Simulation summary

crystal	system	theory	remark	infrared band strength per cell for out-of-plane polarisation [km/mol]
OH-covered monoclinic HfO2(-111) (2.3 terminal OH nm⁻², 2.3 bridging OH nm⁻²)	band of the N-H stretch of NH bonded to C and Hf (one mode per cell) at the reacting site after the step OH* + aniline → NHPh* + H2O, 1.3 nm² supercell	PBEsol	not checked against measurements; the product may have lower forms	0.2
Si(100)-(2×1)-H phase with all dimers doubly occupied as H–Si–Si–H	band of the Si-H stretch of SiH bonded to three Si (3 modes per cell) at the reacting site before the step Si-H* + Si(nPr)Cl3 → Si-Si(nPr)Cl2* + HCl, 1.2 nm² supercell	rev-vdW-DF2	not checked against measurements	52
α-cristobalite SiO2(101) with 4.9 single silanols per nm²	band of the O-H stretch of weakly hydrogen-bonded OH bonded to Si (one mode per cell) at the reacting site before the step O-H* + SiH2I2 → O-SiH2I* + HI, 1.6 nm² cell	rev-vdW-DF2	not checked against measurements	17
Si0.5Ge0.5(100)-(2×1), with one H on each dimer atom	band of the antisymmetric Hf-N stretch of N bonded to two C and Hf (mixed with the rock of CH3 bonded to N; 2 modes per cell) at the reacting site after the step Si-H* + Hf(NMe2)4 → Si-Hf(NMe2)3* + HNMe2, 1.2 nm² cell	rev-vdW-DF2	not checked against measurements; one random arrangement of the alloy; the product may have lower forms	0.1
β-Si3N4(0001) surface terminated with 6.0 NH2 and 6.0 NH per nm²	band of the bend of NH bonded to two Si (the lower in wavenumber of 2 such; one mode per cell) at the reacting site before the step N-H* + SiMe2(NMe2)2 → N-SiMe(NMe2)2* + CH4, 1.5 nm² supercell	PBEsol	not checked against measurements; less sure, as it couples to atoms that were held	15
otherwise hydrogen-saturated 2×1 germanium (001) surface	band of the antisymmetric Ge-H stretch of GeH3 bonded to Ge (2 modes per cell) at the reacting site before the step GeH3* → GeH* + H2(g) (at the two atoms of one dimer (Ge-GeH3 and Ge-H)), 2.6 nm² supercell	rev-vdW-DF2	not checked against measurements	6.9
bare Ru(0001)	band of the rock of CH2 bonded to C and three Ru (one mode per cell) at the reacting site before the step Et* + H* → C2H6 (earlier: C2H6 dissociates at a bond to H), 1.0 nm² cell	r2SCAN+rVV10	not checked against measurements	0.0
AlN(10-10) with all Al on-top sites singly occupied by NH2 and all N on-top sites by H	band of the skeletal bend at N bonded to two C and Hf (mixed with the rock of CH3 bonded to C; antisymmetric Hf-N stretch of N bonded to two C and Hf; one mode per cell) at the reacting site after the step N-H* + Hf(NEtMe)4 → N-Hf(NEtMe)3* + HNEtMe, 0.9 nm² supercell	rev-vdW-DF2	not checked against measurements; the product may have lower forms	0.7
hydroxylated α-Al2O3(0001) surface with 15.3 bridging OH groups per nm²	band of the O-H stretch of OH bonded to two Al (one mode per cell) at the reacting site after the step O-H* + O-MoF5* → (O)2MoF4* + HF (earlier: MoF6 binds at O-H and loses F as HF), 1.4 nm² supercell	PBEsol	not checked against measurements; the product may have lower forms	16
diamond(111), with one H on each top C atom	band of the bend of CH bonded to three C (mixed with the umbrella of CH3 bonded to Si; 7 modes per cell) at the reacting site after the step C-H* + SiMe3(NMe2) → C-SiMe3* + HNMe2, 0.9 nm² cell	rev-vdW-DF2	not checked against measurements; the product may have lower forms	11